crystal; method; remark; result
Ni(111)/SrMoO4(001) stack; r²SCAN+rVV10; this method failed a lab check: a work of adhesion's change between two substrates; "work of separation 0.800 J/m²; work of adhesion (at most twice the metal's surface energy) 0.804 J/m²; contact angle 132 degrees"
SrNb4O6(001)/KPrTe2(10-14) interface; r²SCAN+rVV10; this method failed a lab check: work of separation; work of separation 0.756 J/m²